Computed values

an unsupported 8-cation-layer Hf0.5Zr0.5O2 (110) slab cleaved from the monoclinic P21/c phase (alternating Hf/Zr layers, coverage of 4 H2O per 38 Å² surface cell on each side) was studied in r2SCAN on r2SCAN+rVV10 geometries (remark: not checked against measurements), where its total energy referenced to the bulk monoclinic (P21/c) crystal and isolated H2O molecules at T = 0 K equals -188.7 meV per cation and its bulk energy difference ΔE, parent phase minus monoclinic (P21/c) phase equals 0.3 meV per cation.

an unsupported 2-cation-layer HfO2 (110) slab cleaved from the tetragonal P42/nmc phase (indexing cell 3.6 Å × 3.6 Å × 5.2 Å, H2O uptake of 2 per 26 Å² per side) was studied in one-shot HSE06 on r2SCAN+rVV10 orbitals and geometries (remark: not checked against measurements), where its total energy referenced to the bulk monoclinic (P21/c) crystal and isolated H2O molecules at T = 0 K equals 51.8 meV per cation and its bulk energy difference ΔE, parent phase minus monoclinic (P21/c) phase equals 155.5 meV per cation.

a free-standing (101) film of 5 cation layers cut from tetragonal (P42/nmc) ZrO2 (indexed on a 3.6 × 3.6 × 5.2 Å cell, with 5 H2O taken up on each face per 45 Å² cell) was studied in LDA on r2SCAN+rVV10 geometries (remark: not checked against measurements), where its total energy referenced to the bulk monoclinic (P21/c) crystal and isolated H2O molecules at T = 0 K equals -236.6 meV per cation and its bulk energy difference ΔE, parent phase minus monoclinic (P21/c) phase equals 54.7 meV per cation.